| Compound | Space group | Functional | Volume per atom [Å³/atom] |
|---|---|---|---|
| RuCoZrSi2 | I-4m2, tetragonal | DFT (r2SCAN) | 14.4 |
| In3Zn2Sr2 | Cmcm, orthorhombic | DFT (r2SCAN) | 27.2 |
| Cd4RbP3 | R-3m, rhombohedral | r2SCAN+rVV10 | 24.9 |
| PtBi3O7 | C2221, orthorhombic | DFT (r2SCAN) | 14.1 |